crystal, system, functional, remark, mean static electronic polarisability [Å³]
gaseous RuCp(CO), name: carbonyl(cyclopentadienyl)ruthenium, ωB97M-V without VV10//ωB97X-D3(BJ), not checked against measurements, 15.6
gaseous GeH2(tBu), name: (tert-butyl)dihydridogermanium, ωB97M-V without VV10//ωB97X-D3(BJ), not checked against measurements, 13.1
gaseous SiH(NH2)3, name: triaminosilane, ωB97M-V without VV10//ωB97X-D3(BJ), not checked against measurements, 8.01
gaseous BeF2, name: beryllium difluoride, ωB97M-V without VV10//ωB97X-D3(BJ), not checked against measurements, 2.06